Simulation summary

Calculations on the F_O defect (next to 2 Ti and 1 W) in TiWO4 [I-4m2] (12.5% F doping) with DFT-LDA yield a density of states N(E) averaged over approximately EF ± 0.4 eV of 0.208 states/eV per atom.

With r²SCAN+rVV10, we obtain for Al substituting for Fe in MnFeGe [Pmmn] (1 in 8) a density of states N(E) averaged over approximately EF ± 0.4 eV of 0.519 states/eV per atom, a spin polarization ratio near the Fermi energy of -26.41 %, a net magnetic moment of the simulation cell (spin only) of 41.05 μ_B and a highest spin moment of any atom of 3.406 μ_B.

With optB88-vdW, we obtain for In3Te4 [R-3m] a density of states N(E) averaged over approximately EF ± 0.4 eV of 0.265 states/eV per atom.

Calculations on the C_i^{0} defect in Pt2MnZr [P4/mmm] (simulation box of 32 atoms) with optB88-vdW yield a density of states N(E) averaged over approximately EF ± 0.4 eV of 0.622 states/eV per atom, a spin polarization ratio near the Fermi energy of -62.01 %, a net magnetic moment of the simulation cell (spin only) of 21.51 μ_B and a highest spin moment of any atom of 2.904 μ_B.

Calculations on a neutral Li-on-Ru antisite in LiSr2RuO6 [Fm-3m] (40-atom cell) with optB88-vdW yield a density of states N(E) averaged over approximately EF ± 0.4 eV of 0.665 states/eV per atom.

Calculations on the V_Ir^{0} defect (site 2 of 7) in Ir13Fe3 [Amm2] (simulation box of 32 atoms) with DFT (r2SCAN) yield a density of states N(E) averaged over approximately EF ± 0.4 eV of 0.907 states/eV per atom, a spin polarization ratio near the Fermi energy of 3.56 % and a highest spin moment of any atom of 3.262 μ_B.

Calculations on the Al_B defect in YCaB2O6 [R-3] (1 of 8 replaced) with DFT (PBEsol) yield a density of states N(E) averaged over approximately EF ± 0.4 eV of 0.530 states/eV per atom.

Calculations on the V_La^{0} defect (site 2 of 5) in BiLa14Mg [P4/mmm] (simulation box of 32 atoms) with DFT-LDA yield a density of states N(E) averaged over approximately EF ± 0.4 eV of 1.370 states/eV per atom.

With r²SCAN+rVV10, we obtain for the Sn_Ga defect (9-fold site) in Ga4Co2Hf3 [P-6] (8.33% Sn doping) a density of states N(E) averaged over approximately EF ± 0.4 eV of 0.434 states/eV per atom.

With DFT (PBEsol), we obtain for δ-Al3Pd2 [P-3m1] a density of states N(E) averaged over approximately EF ± 0.4 eV of 0.236 states/eV per atom.

With DFT-LDA, we obtain for Mo6Ta5Zr [C2/m] a density of states N(E) averaged over approximately EF ± 0.4 eV of 0.913 states/eV per atom.

With r²SCAN+SOC, we obtain for LaCo5P3 [Cmcm] a density of states N(E) averaged over approximately EF ± 0.4 eV of 0.660 states/eV per atom.

Calculations on In3Rh2Sc3 [P-62m] with DFT (PBEsol) yield a density of states N(E) averaged over approximately EF ± 0.4 eV of 0.624 states/eV per atom.

With HSEsol, we obtain for a neutral Ge vacancy (site 3 of 3) in La2Pt3InGe4 [P-4m2] (30-atom cell) a density of states N(E) averaged over approximately EF ± 0.4 eV of 0.321 states/eV per atom.

Calculations on ZrCo2Si2 [I4/mmm] with DFT-LDA yield a density of states N(E) averaged over approximately EF ± 0.4 eV of 0.581 states/eV per atom.

With vdW-DF-C09, we obtain for In2Ni3Se2 [R-3m] a density of states N(E) averaged over approximately EF ± 0.4 eV of 0.532 states/eV per atom.

With hybrid DFT (HSE06), we obtain for Zr2NiAsP [P63/mmc] a density of states N(E) averaged over approximately EF ± 0.4 eV of 0.191 states/eV per atom.

With r²SCAN+D3(BJ), we obtain for the Pd_Hf^{0} defect in Pd6TaHf [P63/mmc] (simulation box of 32 atoms) a density of states N(E) averaged over approximately EF ± 0.4 eV of 0.359 states/eV per atom.

Calculations on the Al_In defect in In2Ti8C3N3 [P-3m1] (12.5% Al doping) with DFT-LDA yield a density of states N(E) averaged over approximately EF ± 0.4 eV of 0.348 states/eV per atom.

With rVV10, we obtain for the Rh_Pt defect in PtSe2 [R-3m] (1 of 8 replaced) a density of states N(E) averaged over approximately EF ± 0.4 eV of 0.239 states/eV per atom.

Calculations on LaYPt4Ni6 [Immm] with DFT (PBEsol) yield a density of states N(E) averaged over approximately EF ± 0.4 eV of 1.040 states/eV per atom, a spin polarization ratio near the Fermi energy of -15.35 %, a GH of 75.36 GPa, a polycrystalline Young's modulus (Hill) of 198.0 GPa, a max. Γ phonon freq. (computed cell) of 272.1 cm-1 and a highest spin moment of any atom of 0.280 μ_B.

Calculations on the S_C defect (site 1 of 2) in GaV4C3 [P63/mmc] (16.7% S doping) with HSE12s yield a density of states N(E) averaged over approximately EF ± 0.4 eV of 0.416 states/eV per atom.

Calculations on HfTiCrN3 [P3m1] with hybrid DFT (HSE06) (remark: not the ground state) yield a density of states N(E) averaged over approximately EF ± 0.4 eV of 0.230 states/eV per atom, a spin polarization ratio near the Fermi energy of -14.80 % and a highest spin moment of any atom of 2.512 μ_B.

With DFT (PBEsol), we obtain for BaFeCuGa5 [C2/m] a density of states N(E) averaged over approximately EF ± 0.4 eV of 0.553 states/eV per atom, a spin polarization ratio near the Fermi energy of -29.31 %, a highest spin moment of any atom of 0.971 μ_B and an energy relative to the composition-weighted average of BaFe2Ga5 and BaCu2Ga5 in their Immm forms of -8.573 meV/atom.